Calculated properties

PBEsol ΔSCF on r²SCAN+rVV10 geometries predicts that a surface Al atom (bonded to 5 O; 1.4 Å below the adsorbate-free surface's top heavy atom) beside intact adsorbed PF5 on hydroxylated α-Al2O3(0001) surface with 15.3 bridging OH groups per nm² (adsorbate coverage of 0.73 per nm²) (remark: its lab check passed, but had no case like this; at best metastable, as a reacted form is lower; a bond of the surface opens) has an aluminum 2p3/2 core-electron binding energy shift (ΔCEBE) from the same level in the substrate of 0.55 eV.